## nitrogen substituting for oxygen near the interface of amorphous HfO2 on amorphous InGaZn4O7, site with 1 Ga and 2 Zn neighbors in amorphous InGaZn4O7, 4.0 Å away from interface 2
HSE06 results
remark: one site in one model; the glass itself may hold the carrier; not converged with the cell's size; this method missed its lab check; includes rebonding
unrelaxed trap level (0 → -1, initial-state geometry) above the valence band top of amorphous InGaZn4O7: 3.29 eV
energy gained by relaxing the defect in charge state -1 from the geometry of charge state 0: 1.19 eV
unrelaxed trap level (-1 → 0, initial-state geometry) above the valence band top of amorphous InGaZn4O7: 0.77 eV
energy gained by relaxing the defect in charge state 0 from the geometry of charge state -1: 1.33 eV
mass-weighted distortion ΔQ (0/-1): 10.1 amu^½ Å